{"formula": "TaRhNiCu", "sg": "I4̄m2", "xc": "PBEsol+SOC", "calculated band-gap energy [eV]": 0.0}
{"formula": "TiWVC3", "sg": "P3m1", "case": "+1% biaxial strain in the (10-10) plane", "xc": "DFT-r2SCAN", "calculated band-gap energy [eV]": 0.0}
{"formula": "NbCo₂Cu", "sg": "P4/mmm", "xc": "DFT-PBEsol", "calculated band-gap energy [eV]": 0.0}
{"formula": "TaPt2", "sg": "Cmcm", "case": "-0.75% uniaxial strain along [100]", "xc": "DFT-HSE06", "calculated band-gap energy [eV]": 0.0}
{"formula": "Na₃TeO₄Cl", "sg": "P4̄3m", "xc": "DD-r2SCANH", "calculated band-gap energy [eV]": 6.5}
{"formula": "La₃SnO", "sg": "Pm3̄m", "case": "+1.6% biaxial (001) strain at constant perpendicular cell length", "xc": "DFT (LDA)", "calculated band-gap energy [eV]": 0.0}
{"formula": "Ba₄S₃O", "sg": "C2/m", "case": "cell parameters taken from Ra₄S₃O", "xc": "DD-PBE0", "calculated band-gap energy [eV]": 3.5}
{"formula": "Ga₄GeO₄", "sg": "I4̄", "xc": "DD-PBE0+SOC", "calculated band-gap energy [eV]": 1.9}
{"formula": "Ba₂Cu₃AgO₄", "sg": "C2/m", "case": "uniaxial [010] strain of +2%", "xc": "DFT-HSE06", "calculated band-gap energy [eV]": 2.8}
{"formula": "Mg₂ScWO₆", "sg": "R3", "xc": "SCAN+rVV10", "calculated band-gap energy [eV]": 0.0}
{"formula": "scheelite-type strontium tungstate", "case": "uniaxial [110] strain of -0.75%", "xc": "HISS", "calculated band-gap energy [eV]": 6.8}
{"formula": "Na2MnSnI6", "sg": "R3", "xc": "B1WC", "calculated band-gap energy [eV]": 2.6}
{"formula": "Y₂ZrRh₃", "sg": "P3̄m1", "xc": "DFT-PBEsol", "calculated band-gap energy [eV]": 0.0}
{"formula": "AlB₂N₃", "sg": "P3m1", "case": "at a pressure of 10 GPa", "xc": "MN12-SX", "calculated band-gap energy [eV]": 4.6}
{"formula": "NbMoS3Se", "sg": "P3m1", "case": "-0.75% uniaxial strain along [11-20]", "xc": "HSE06+D3(BJ)", "calculated band-gap energy [eV]": 0.0}
{"formula": "As₄S₃O", "sg": "P1", "case": "+3% biaxial (001) strain at constant perpendicular cell length", "xc": "DFT-PBEsol", "remark": "doubtful: the gap is so narrow that the bands may be crossed or inverted", "calculated band-gap energy [eV]": 0.0}
{"formula": "KRhTeSe", "sg": "R3m", "xc": "RS-DDH", "calculated band-gap energy [eV]": 1.3}
{"formula": "MgRh2AgB", "sg": "P4/mmm", "xc": "DFT-HSE06", "calculated band-gap energy [eV]": 0.0}
{"formula": "HfTiIr4Zn2", "sg": "P4/mmm", "xc": "DFT-HSE06", "calculated band-gap energy [eV]": 0.0}
{"formula": "MgZrIrTl", "sg": "F4̄3m", "xc": "CAM-B3LYP", "calculated band-gap energy [eV]": 3.2}
{"formula": "Ba2PdPtH8", "sg": "C2/m", "xc": "optB88-vdW", "calculated band-gap energy [eV]": 2.1}
{"formula": "Mg₂Sc₂Cu₃Zn", "sg": "P4̄m2", "case": "cell parameters taken from Mg₂Sc₂Au₃Zn", "xc": "SG4", "calculated band-gap energy [eV]": 0.0}
{"formula": "double perovskite strontium aluminum tantalate", "sg": "Fm3̄m", "xc": "DFT-HSE06", "calculated band-gap energy [eV]": 5.2}
{"formula": "Mg₂ZnO₃", "sg": "Pmmm", "xc": "DFT-HSE06", "calculated band-gap energy [eV]": 4.3}
{"formula": "Si₃Ge₂Sn", "sg": "I4̄m2", "case": "uniaxial [001] strain of +1.2%", "xc": "B3LYP", "calculated band-gap energy [eV]": 1.4}
{"formula": "RhAl₃", "sg": "Pm3̄n", "xc": "HSE12s", "calculated band-gap energy [eV]": 0.0}
{"formula": "TiSiTaC₃", "sg": "Imm2", "xc": "DFT-PBEsol", "calculated band-gap energy [eV]": 0.0}
{"formula": "InAuSn", "sg": "F4̄3m", "xc": "OFR2", "calculated band-gap energy [eV]": 0.0}
{"formula": "ZnMg₃SeS₃", "sg": "Pmm2", "xc": "DFT-r2SCAN", "calculated band-gap energy [eV]": 3.1}
{"formula": "Cu₂ZrP₂", "sg": "P3̄m1", "case": "uniaxial [0001] strain of +3%", "xc": "DFT-PBEsol", "calculated band-gap energy [eV]": 0.0}
{"formula": "AlB₃N₄", "sg": "P4̄3m", "xc": "HSE06@PBE", "calculated band-gap energy [eV]": 5.0}
{"formula": "Sn₃Se₂Te₄", "sg": "P3̄m1", "case": "cell parameters taken from Zr₃Se₂Te₄", "xc": "HSE06+D3(BJ)", "calculated band-gap energy [eV]": 0.0}